Task: estimate the r2SCAN+U result for La3Bi5O12 in P-1, no. 2.
Answer: shear modulus μ 28 GPa and Young's modulus E 72 GPa

Q: What does r2SCAN+U give for GaTi3O8 in P-1, no. 2?
A: The shear modulus μ is 85 GPa and the Young's modulus E is 224 GPa.

Q: What does HSE06 give for LiAlGeSe4 in I-4, no. 82?
A: The computed band gap is 2.8 eV.

Task: estimate the r2SCAN result for Zn2Pt3O8 in P4332.
Answer: ρ 9.19 g/cm³, energy above the convex hull of competing phases 80 meV per atom and cohesive energy E_c 4.16 eV/atom

Task: estimate the r2SCAN+rVV10 result for Ca3Sn2Sb2Te2 in P-3m1, no. 164.
Answer: ρ 5.08 g/cm³ and cohesive energy E_c 3.78 eV/atom

Task: estimate the r2SCAN+D4 result for AlTiTe3Cl in P2/m, no. 10.
Answer: E_f -0.9 eV/atom

Task: estimate the r2SCAN result for the (001) surface of K2Li2CuGaSe4 in Ibam, no. 72.
Answer: IP 2.6 eV

Q: What does r2SCAN give for AlTaO4 in I41md?
A: The ρ is 7.30 g/cm³ and the cohesive energy E_c is 6.99 eV/atom.
Measurements on AlTaO4 (alumotantite, Pbcn) find a density of 7.47 g/cm³.

Task: estimate the r2SCAN result for ThB2C2 in P4/mbm, no. 127.
Answer: E_f -0.5 eV/atom

Task: estimate the r2SCAN result for ThCo2Be3Al6 in P6/mmm, no. 191.
Answer: ρ 5.09 g/cm³, energy above the convex hull of competing phases 112 meV per atom, cohesive energy E_c 4.32 eV/atom and DOS(E_F) 0.31 per eV per atom

Task: estimate the G0W0 with spin-orbit coupling result for SrPbCdF6 in P-3m1, no. 164.
Answer: computed band gap 5.9 eV

Q: What does r2SCANh give for CuZn10GaS12 in Cm?
A: The E_f is -1.0 eV/atom.

Task: estimate the r2SCAN result for the (01-12) surface of Mg32TeSe25S6 in R3m.
Answer: surface energy 0.6 J/m²

Task: estimate the r2SCAN+U result for CaTi3O5 in P21/m, no. 11.
Answer: shear modulus μ 83 GPa and Young's modulus E 213 GPa

Task: estimate the HSE06 result for Ag2BeSiSeS3 in Pc, no. 7.
Answer: computed band gap 3.2 eV

Task: estimate the r2SCAN result for MgCr2Pt8Cu in P4/mmm, no. 123.
Answer: shear modulus μ 88 GPa and Young's modulus E 231 GPa

Task: estimate the r2SCAN result for Cs3Ir6Ge5Si in Imm2, no. 44.
Answer: net spin moment 0.0 μB per atom

Q: What does r2SCAN give for La2OTe2 in P21/c, no. 14?
A: The E_f is -2.5 eV/atom.

Q: What does r2SCAN give for Li60AuNb11O60 in P2/m, no. 10?
A: The E_f is -2.4 eV/atom.

Q: What does r2SCAN give for V4CoNi3Cu4 in P2/m?
A: The ρ is 8.29 g/cm³, the cohesive energy E_c is 4.49 eV/atom and the DOS(E_F) is 0.678 per eV per atom.

Task: estimate the HSE06 result for MgCd2BeS4 in Pc, no. 7.
Answer: E_f -1.1 eV/atom

Q: What does HSE06 give for PbMg2O4 in P4122, no. 91?
A: The cell volume per atom is 12 Å^3/atom.

Task: estimate the r2SCAN+rVV10 result for the (001) surface of Hf4Ta12InSe7 in P4mm, no. 99.
Answer: surface energy 0.3 J/m²

Task: estimate the r2SCAN result for Rb2Ag2HfTe4 in P42/mcm.
Answer: shear modulus μ 9 GPa and Young's modulus E 24 GPa